DFT results

Q: What does r²SCAN+rVV10 give for PdCl3 (P21/c)?
A: The volume per atom is 22.8 A^3/atom.

Task: estimate the r²SCAN fit to orders, Monte Carlo result for NiTiN2 (I41/amd, No. 141) (transition: Néel).
Answer: Néel temperature from energy mapping 434 K

Q: What does r2SCAN give for Hf2BeB3 (P63/mmc, No. 194)?
A: The shear modulus μ is 210.4 GPa and the Young's modulus E is 480 GPa.

Task: estimate the r²SCAN+rVV10 result for LuHBr2 (P63/mmc, No. 194).
Answer: magnetic moment per atom 0.00 Bohr magnetons per atom